DFT results

We ran DFT-PBEsol on MgZnO2 (space group No. 160) (-1.5% uniaxial strain along [11-20]) (remark: without LO-TO splitting) and found that its highest Γ-point phonon frequency is 545 cm⁻¹.
We ran MACE-MPA-0+D3(BJ) (machine-learned potential) on RbNaTa2O6 (space group No. 225) (remark: without LO-TO splitting) and found that its highest Γ-point phonon frequency is 913 cm⁻¹.
We ran hybrid DFT (HSE06) on BaHfP2 (space group No. 166) (remark: without LO-TO splitting) and found that its highest Γ-point phonon frequency is 322 cm⁻¹.
We ran HSE06+D3 on TeAsBr (space group No. 186) (remark: without LO-TO splitting) and found that its highest Γ-point phonon frequency is 249 cm⁻¹.